DFT-PBE predicts that tetragonal NbZrN2 (P4/mmm) has a lattice constant a of 3.184 Å, a lattice constant c of 4.515 Å, a density of 7.696 g/cm³, a mean distance to the nearest neighbour of 2.251 Å, a shortest distance from Nb to its first shell of neighbours of 2.251 Å and a longest distance from Nb to its first shell of neighbours of 2.258 Å.

SevenNet-0 (machine-learned potential) gives monoclinic AlIn5P6 (Pm) a lowest optical phonon at the zone centre (negative if imaginary) of 57.38 cm⁻¹.

rigid-ion Morse (force field) predicts that α-LiAlO2 (R-3m) (remark: without LO-TO splitting) has a highest zone-center phonon of 849 cm-1.

r2SCAN+D3(BJ) gives rutile-type silica (remark: doubtful: it includes the strain energy of another functional's geometry) an energy relative to the P3221 structure of 91.51 meV/atom.

DFT-PBE predicts that rhombohedral CaCN2 (calcium cyanamide) (R-3m) (-1.2% strain applied along the [11-20] axis) has a calculated band gap of 3.59 eV.

DFT-PBEsol gives tetragonal Ge2ZrHfO6 (P4/mmm) a volume of 13.5 Å³/atom.

TPSS predicts that rhombohedral Ga3ScB3 (R3m) has a density of states within about 0.2 eV of the Fermi level of 0.339 states/eV per atom.

DFT-PBE predicts that orthorhombic Mo3TaSe8 (Imm2) (-1% isotropic strain within the (010) plane) (remark: doubtful) has a density of states within about 0.4 eV of the Fermi level of 0.277 states/eV per atom.